Computed values

Formula; Space group; System; experiment; Theory; Remark; Result
orthorhombic HfNi3; Pmmn; in the unit cell of NbNi3; -; SevenNet-l3i5 (machine-learned potential); -; B_0 222 GPa
tetragonal LiIn3As2S2; P-4m2; -; -; PBEsol; without LO-TO splitting; highest optical phonon frequency at Γ 382 cm^-1
tetragonal Mn4Fe2PbAs; P-4m2; -; -; PBEsol; doubtful; cell volume per atom 12.4 Å3/atom
HfTi2PdNi3P4; Pm; -; -; r2SCAN; -; Debye characteristic temperature from elastic data 468.8 K
hexagonal ZnSe; P6_3mc; uniaxial [11-20] strain of -2.4%; unstrained ZnSe (zincblende, F-43m): band gap = 2.67 eV; GW (G0W0 from PBE); -; theoretical minimum direct band gap 2.396 eV
cubic NbOs3; Pm-3m; -; -; PET-OMat-S (machine-learned potential); -; B_0 298 GPa
beta-PbO; -; +1.6% [001] uniaxial strain, lateral dimensions fixed; unstrained PbO (massicot, Pbcm): band gap = 2.8 eV; LDA; -; theoretical VBM–CBM gap 2.05 eV
cubic CoAuAl; F-43m; -; -; PET-OMat-S (machine-learned potential); not the ground state; lowest optical phonon frequency at Γ (imaginary shown as negative) 165.2 cm^-1
cubic WInCl6; F-43m; -; -; r2SCAN; -; cell volume per atom 29.1 Å3/atom
orthorhombic CoNiSi; Pnma; at 10 GPa; -; vdW-DF-C09; -; theoretical VBM–CBM gap 0.00 eV
tetragonal GaO; P4_12_12; -; -; GLLB-SC; -; CBM effective mass 0.79 m_e
hexagonal ZrNbSi; P-62m; -; -; PBEsol; -; cell volume per atom 17.6 Å3/atom
cubic MgAlBr6; Fm-3m; -; -; HSEsol; -; N(E) within ~0.2 eV of E_F 0.648 states/eV per atom
trigonal Mo2CrRuN4; P3m1; -; -; SevenNet-0 (machine-learned potential); -; formation energy per atom -0.13 eV/atom
orthorhombic Fe5MnPt6; Immm; -; -; PBEsol+DMFT; not the ground state; theoretical VBM–CBM gap 0.00 eV
monoclinic SrHg2InBi; C2/m; +2% (010) biaxial strain; -; vdW-DF; doubtful; total energy per atom referenced to zero strain 3.173 meV per atom
tetragonal Ca2HfTiO6; I4/m; at 6 GPa; -; PET-MAD-S 1.6+D3(BJ) (machine-learned potential); -; cell volume per atom 11.5 Å3/atom
Ir7Sn; Fm-3m; -; -; vdW-DF-cx; doubtful; N(E) within ~0.2 eV of E_F 0.821 states/eV per atom
rhombohedral Ca2LaBiO6; R-3; -; -; PBEsol; without LO-TO splitting; highest optical phonon frequency at Γ 604 cm^-1
tetragonal SrNi2GaAl; I-4m2; -; -; MACE-MPA-0 (machine-learned potential); -; formation energy per atom -0.34 eV/atom
rhombohedral RbCuF6; R-3; -; -; PET-MAD-S 1.6 (machine-learned potential); -; "Hill-averaged shear modulus G_H 4.49 GPa; Young's modulus (Voigt–Reuss–Hill average) 12.38 GPa; C11 29.22 GPa; C12 11.09 GPa; C13 8.52 GPa; C33 36.81 GPa"
Rb2PbTe2; Ibam; +0.75% biaxial strain in the (001) plane; -; ωB97X; -; theoretical VBM–CBM gap 5.40 eV
ThMn2Si2; I4/mmm; spins parallel; -; r2SCAN; -; magnetic moment per atom 0.87 μB per atom
monoclinic CF2OS; P2_1/c; -; -; HSE06+D3(BJ); -; theoretical VBM–CBM gap 4.93 eV
monoclinic Cu4Zn2SiGeS8; C2; uniaxial [010] strain of +2%; -; MACE-MPA-0 (machine-learned potential); -; cell volume per atom 18.9 Å3/atom
trigonal SrAlGeH; P3m1; +1% (10-10) biaxial strain; -; PBEsol; -; cell volume per atom 19.1 Å3/atom
trigonal Sn3Zr2SSe9; P3m1; -; -; PET-OMat-S+D3(BJ) (machine-learned potential); -; B_0 38 GPa
orthorhombic HfPdPb; Pnma; -; -; r2SCAN; -; cell volume per atom 21.1 Å3/atom
orthorhombic In5As3S3; Pmm2; -; -; r2SCAN; -; hole effective mass m_h* harmonically averaged over directions 0.195 m_e
MgCo2BiO6; R3; at 4 GPa; -; TM; -; N(E) within ~0.2 eV of E_F 0.373 states/eV per atom
Ni5Sn2; P4/mmm; -; -; r2SCAN; -; cell volume per atom 13.9 Å3/atom
orthorhombic Ta2Nb2Ru5; Immm; -; -; PBEsol; -; "N(E) within ~0.2 eV of E_F 0.811 states/eV per atom; Hill-averaged shear modulus G_H 100.2 GPa; Young's modulus (Voigt–Reuss–Hill average) 266.4 GPa; Hill-averaged Poisson ratio 0.329; longitudinal sound speed in the polycrystalline material 5.567 km s⁻¹; speed of sound (shear waves, polycrystal) 2.808 km s⁻¹"